Calculations on HfGeBr6 (C2/m) with r2SCAN+rVV10 yield an average electron effective mass of 0.80 m_0. Calculations on F6 Fr1 I1 (R-3) with r²SCAN yield an average electron effective mass of 3.30 m_0.